Computed values

crystal, symmetry, case, functional, remark, result
monoclinic Mg2MnIBr5, "Cm, #8", antiferromagnetic order between adjacent (110) planes, MS0, -, largest local magnetic moment (spin contribution) 4.528 μB
Ba2VO3H, Immm, -, AM05, -, largest local magnetic moment (spin contribution) 1.194 μB
tetragonal EuSn2Si2, "P42mc, #105", -, PBE+U, -, largest local magnetic moment (spin contribution) 6.780 μB
trigonal RuAg2Cu3, "P3m1, #156", +2.4% biaxial (0001) strain at constant perpendicular cell length, DFT-r2SCAN, doubtful, largest local magnetic moment (spin contribution) 1.105 μB
monoclinic Sr4CrFeO6, "C2/m, #12", +0.8% [001] uniaxial strain, DFT-r2SCAN, -, largest local magnetic moment (spin contribution) 3.502 μB; E_strain 0.226 meV/atom; tension-positive uniaxial stress 0.874 GPa
orthorhombic IrPO2F6, "Cmmm, #65", -, DFT (LDA), -, largest local magnetic moment (spin contribution) 1.138 μB
rhombohedral Sc2MnGeO6, "R3, #146", -, BEEF-vdW, -, largest local magnetic moment (spin contribution) 4.428 μB
orthorhombic HMnOI, "Cmc21, #36", -, DFT-HSE06, -, largest local magnetic moment (spin contribution) 4.581 μB
monoclinic VHf2SeS5, "Cm, #8", -, DFT-HSE06, -, largest local magnetic moment (spin contribution) 1.113 μB
trigonal MgMoF6, "P-31c, #163", "biaxial ε_∥ = -0.8%, (0001) plane", DFT-HSE06, -, "largest local magnetic moment (spin contribution) 1.294 μB; E_strain 0.283 meV/atom; average in-plane normal stress (+ tensile, − compressive) -0.430 GPa"
rhombohedral Eu3SnZnTe5, "R3m, #160", "biaxial ε_∥ = +3%, (0001) plane", DFT-HSE06, -, largest local magnetic moment (spin contribution) 6.972 μB
trigonal Rb2AgCrI6, "P-3m1, #164", antiferromagnetic order between adjacent (10-11) planes, DFT-PBEsol, -, largest local magnetic moment (spin contribution) 2.998 μB; energy referenced to the state obtained from a ferromagnetic (FM) initial guess -6.85 meV per Cr atom